compound & symmetry & functional & m$_{e}$* [m_0] \\
\hline
V$_{6}$Mg$_{2}$Cu$_{8}$BaO$_{26}$ & No. 6 & r²SCAN & 22.00 \\
C$_{8}$H$_{8}$Cl$_{2}$CoN$_{2}$S$_{2}$ & No. 15 & r2SCAN+rVV10 & 3.50 \\
Rb2(O2)Br2 & P-3m1 & r2SCAN+rVV10 & 32.00 \\
VOF3 & P21/c & r2SCAN+rVV10 & 23.00 \\
monoclinic SiP$_{2}$O$_{7}$ & - & r²SCAN & 0.53 \\
FeP$_{4}$ & No. 15 & r²SCAN & 0.83 \\
SnAuYTe$_{3}$ & No. 11 & r2SCAN+rVV10 & 0.49 \\
K2CeCuF8 & P-1 & r²SCAN & 20.00 \\
TlMnGe2Cl8 & P-1 & r2SCAN+U+rVV10 & 39.00 \\
V$_{2}$ZnSrO$_{7}$ & No. 14 & r²SCAN & 4.00 \\
Rb2NaAl3F12 & P21/m & r²SCAN & 0.54 \\
C$_{10}$H$_{11}$ClO$_{4}$S & No. 4 & r2SCAN+rVV10 & 3.90 \\